Calculated properties

Task: estimate the PBEsol on r2SCAN+rVV10 geometries result for a free-standing (110) film of 10 cation layers cut from rock salt (Fm-3m) MgO (2×2 cell, with 7 H2O taken up on each face per 50 Å² cell) (remark: not checked against measurements).
Answer: energy relative to the bulk rock salt (Fm-3m) phase and free H2O at 0 K -172.5 meV per cation